Computed values

ordered SnSe0.5S0.5 in P21/m (temperature: 300) was studied in Boltzmann equation in r2SCAN+rVV10, where its direction-averaged lattice contribution to the thermal conductivity at 300 K from Boltzmann transport theory at the r2SCAN level equals 1.73 W/m·K, its r2SCAN BTE phonon thermal conductivity κph in the direction of poorest heat conduction at 300 K equals 0.88 W/m·K, its ratio of maximum to minimum directional lattice thermal conductivity at 300 K from the Boltzmann transport equation with the r2SCAN functional equals 3.40, its r2SCAN Boltzmann-equation mean phonon linewidth relative to frequency at 300 K equals 2.10 % and its wave-like tunneling fraction of the lattice thermal conductivity at 300 K from the Boltzmann transport equation with r2SCAN equals 5.00 %.

Cu3TaTe2Se2 in Cmm2 (temperature: 300) was studied in Boltzmann equation in r2SCAN, where its direction-averaged lattice contribution to the thermal conductivity at 300 K from Boltzmann transport theory at the r2SCAN level equals 4.20 W/m·K, its r2SCAN BTE phonon thermal conductivity κph in the direction of poorest heat conduction at 300 K equals 4.03 W/m·K, its ratio of maximum to minimum directional lattice thermal conductivity at 300 K from the Boltzmann transport equation with the r2SCAN functional equals 1.08, its r2SCAN Boltzmann-equation mean phonon linewidth relative to frequency at 300 K equals 1.58 % and its wave-like tunneling fraction of the lattice thermal conductivity at 300 K from the Boltzmann transport equation with r2SCAN equals 1.18 %.

Within Boltzmann equation in r2SCAN+rVV10, Mg4ZnSe5 in I-4 (temperature: 300) is found to have a direction-averaged lattice contribution to the thermal conductivity at 300 K from Boltzmann transport theory at the r2SCAN level of 14.36 W/m·K, a r2SCAN BTE phonon thermal conductivity κph in the direction of poorest heat conduction at 300 K of 13.58 W/m·K, a ratio of maximum to minimum directional lattice thermal conductivity at 300 K from the Boltzmann transport equation with the r2SCAN functional of 1.09, a r2SCAN Boltzmann-equation mean phonon linewidth relative to frequency at 300 K of 0.79 % and a wave-like tunneling fraction of the lattice thermal conductivity at 300 K from the Boltzmann transport equation with r2SCAN of 0.73 %.

Within Boltzmann equation in r2SCAN, In4HgP4S in I-4 (temperature: 300) is found to have a direction-averaged lattice contribution to the thermal conductivity at 300 K from Boltzmann transport theory at the r2SCAN level of 5.70 W/m·K, a r2SCAN BTE phonon thermal conductivity κph in the direction of poorest heat conduction at 300 K of 5.27 W/m·K, a ratio of maximum to minimum directional lattice thermal conductivity at 300 K from the Boltzmann transport equation with the r2SCAN functional of 1.12, a r2SCAN Boltzmann-equation mean phonon linewidth relative to frequency at 300 K of 0.88 % and a wave-like tunneling fraction of the lattice thermal conductivity at 300 K from the Boltzmann transport equation with r2SCAN of 1.18 %.

AlNaPH in P3m1 (temperature: 300) was studied in Boltzmann equation in r2SCAN+rVV10, where its direction-averaged lattice contribution to the thermal conductivity at 300 K from Boltzmann transport theory at the r2SCAN level equals 4.03 W/m·K, its lowest directional κL at 300 K (r2SCAN+vdW) equals 2.44 W/m·K, its κL,max/κL,min (r2SCAN+vdW, 300 K) equals 1.98, its mode-averaged phonon linewidth normalized by frequency at 300 K in r2SCAN with van der Waals corrections equals 2.2 % and its wave-like tunneling fraction of the lattice thermal conductivity at 300 K from the Boltzmann transport equation with r2SCAN equals 2.85 %.

ordered Mg0.5Zn0.5S in Pna21 (temperature: 300) was studied in Boltzmann equation in r2SCAN+rVV10, where its direction-averaged lattice contribution to the thermal conductivity at 300 K from Boltzmann transport theory at the r2SCAN level equals 12.72 W/m·K, its lowest directional κL at 300 K (r2SCAN+vdW) equals 12.1 W/m·K, its κL,max/κL,min (r2SCAN+vdW, 300 K) equals 1.11, its mode-averaged phonon linewidth normalized by frequency at 300 K in r2SCAN with van der Waals corrections equals 1.1 % and its wave-like tunneling fraction of the lattice thermal conductivity at 300 K from the Boltzmann transport equation with r2SCAN equals 1.54 %.

Sc2SeS2 in Fddd (temperature: 300) was studied in Boltzmann equation in r2SCAN, where its direction-averaged lattice contribution to the thermal conductivity at 300 K from Boltzmann transport theory at the r2SCAN level equals 5.06 W/m·K, its r2SCAN BTE phonon thermal conductivity κph in the direction of poorest heat conduction at 300 K equals 4.74 W/m·K, its ratio of maximum to minimum directional lattice thermal conductivity at 300 K from the Boltzmann transport equation with the r2SCAN functional equals 1.13, its average frequency-normalised phonon broadening at 300 K at the r2SCAN level equals 1.2 % and its relative coherence contribution to the lattice thermal conductivity at 300 K (r2SCAN) equals 6.42 %.

SrAlSiN3 in Cc (temperature: 300) was studied in Boltzmann equation in r2SCAN, where its direction-averaged lattice contribution to the thermal conductivity at 300 K from Boltzmann transport theory at the r2SCAN level equals 18.39 W/m·K, its r2SCAN BTE phonon thermal conductivity κph in the direction of poorest heat conduction at 300 K equals 16.40 W/m·K, its ratio of maximum to minimum directional lattice thermal conductivity at 300 K from the Boltzmann transport equation with the r2SCAN functional equals 1.28, its r2SCAN Boltzmann-equation mean phonon linewidth relative to frequency at 300 K equals 0.93 % and its wave-like tunneling fraction of the lattice thermal conductivity at 300 K from the Boltzmann transport equation with r2SCAN equals 1.68 %.

rhombohedral Bi2Te3 in R-3m (temperature: 300, grain: 50) was studied in Boltzmann equation in r2SCAN+rVV10, where its direction-averaged lattice contribution to the thermal conductivity at 300 K from Boltzmann transport theory at the r2SCAN level equals 1.72 W/m·K, its r2SCAN BTE phonon thermal conductivity κph in the direction of poorest heat conduction at 300 K equals 0.75 W/m·K, its ratio of maximum to minimum directional lattice thermal conductivity at 300 K from the Boltzmann transport equation with the r2SCAN functional equals 2.93, its r2SCAN Boltzmann-equation mean phonon linewidth relative to frequency at 300 K equals 2.10 %, its wave-like tunneling fraction of the lattice thermal conductivity at 300 K from the Boltzmann transport equation with r2SCAN equals 4.99 % and its r2SCAN orientationally averaged lattice thermal conductivity κ_lat for 50 nm grains at 300 K equals 1.1 W/m·K. Experimentally, it has a thermal conductivity of 3 W/(m K).

ordered MoTe0.5Se1.5 in Pbcm (temperature: 300) was studied in Boltzmann equation in r2SCAN+rVV10, where its direction-averaged lattice contribution to the thermal conductivity at 300 K from Boltzmann transport theory at the r2SCAN level equals 21.47 W/m·K, its r2SCAN BTE phonon thermal conductivity κph in the direction of poorest heat conduction at 300 K equals 2.05 W/m·K, its ratio of maximum to minimum directional lattice thermal conductivity at 300 K from the Boltzmann transport equation with the r2SCAN functional equals 15.98, its r2SCAN Boltzmann-equation mean phonon linewidth relative to frequency at 300 K equals 0.34 % and its wave-like tunneling fraction of the lattice thermal conductivity at 300 K from the Boltzmann transport equation with r2SCAN equals 0.36 %.

lanthanum stannate pyrochlore (temperature: 300) was studied in Boltzmann equation in r2SCAN, where its direction-averaged lattice contribution to the thermal conductivity at 300 K from Boltzmann transport theory at the r2SCAN level equals 7.36 W/m·K, its smallest principal value of the lattice thermal conductivity tensor at 300 K calculated with the r²SCAN functional equals 7.36 W/m·K, its ratio of maximum to minimum directional lattice thermal conductivity at 300 K from the Boltzmann transport equation with the r2SCAN functional equals 1.00, its r2SCAN Boltzmann-equation mean phonon linewidth relative to frequency at 300 K equals 2.09 % and its wave-like tunneling fraction of the lattice thermal conductivity at 300 K from the Boltzmann transport equation with r2SCAN equals 5.78 %.

InMgCuTe3 in C2221 (temperature: 300) was studied in Boltzmann equation in r2SCAN, where its direction-averaged lattice contribution to the thermal conductivity at 300 K from Boltzmann transport theory at the r2SCAN level equals 6.65 W/m·K, its r2SCAN BTE phonon thermal conductivity κph in the direction of poorest heat conduction at 300 K equals 5.58 W/m·K, its ratio of maximum to minimum directional lattice thermal conductivity at 300 K from the Boltzmann transport equation with the r2SCAN functional equals 1.32, its average frequency-normalised phonon broadening at 300 K at the r2SCAN level equals 1.4 % and its wave-like tunneling fraction of the lattice thermal conductivity at 300 K from the Boltzmann transport equation with r2SCAN equals 1.58 %.